Crystal  Case  Method  Remark  Result
elementary step RuO$_2$* → RuO* + O* on N-covered Ru(0001) with 5.9 preadsorbed N atoms per nm²  periodic surface cell of 1.02 square nanometres  harmonic transition-state theory on rev-vdW-DF2  this method missed its lab check on clean surfaces' barriers  log10 of the forward rate coefficient in s⁻¹ at 200 °C 8.2; log10 of the forward rate coefficient in s⁻¹ at 300 °C 9.0; log10 of the forward rate coefficient in s⁻¹ at 400 °C 9.5; log10 of the site-normalized backward rate constant in s⁻¹ at unit coverages, 300 °C 5.5
reaction Mo(N(CH3)2)2* → Mo(CH3NCH2)(N(CH3)2)* + H* on Mo(110)  -  harmonic transition-state theory on rev-vdW-DF2  this method missed its lab check on barriers  log10 of the forward rate coefficient in s⁻¹ at 200 °C 5.5; log10 of the forward rate coefficient in s⁻¹ at 300 °C 6.7; log10 of the forward rate coefficient in s⁻¹ at 400 °C 7.5; log10 of the site-normalized backward rate constant in s⁻¹ at unit coverages, 300 °C -0.9
elementary step cyclo-CH(O)CHCHCHCH* → (Cp)* + O* over Rh(111)  -  harmonic transition-state theory on r2SCAN+rVV10//rev-vdW-DF2  the same calculation in rev-vdW-DF2 missed its lab check on barriers; the slab's lower magnetic state isn't used  log10 of the forward rate coefficient in s⁻¹ at 200 °C 7.2; log10 of the forward rate coefficient in s⁻¹ at 300 °C 8.2; log10 of the forward rate coefficient in s⁻¹ at 400 °C 8.9; log10 of the site-normalized backward rate constant in s⁻¹ at unit coverages, 300 °C -1.9
loss of one H atom from adsorbed C$_2$H$_6$ to the Ir(111) surface, leaving C$_2$H$_5$* and H*  -  harmonic transition-state theory on optB88-vdW//rev-vdW-DF2  the same calculation in rev-vdW-DF2 missed its lab check on barriers  log10 of the forward rate coefficient in s⁻¹ at 200 °C 6.0; log10 of the forward rate coefficient in s⁻¹ at 300 °C 7.0; log10 of the forward rate coefficient in s⁻¹ at 400 °C 7.7; log10 of the site-normalized backward rate constant in s⁻¹ at unit coverages, 300 °C 6.7; base-10 logarithm of the reactive sticking coefficient at 300 °C -4.5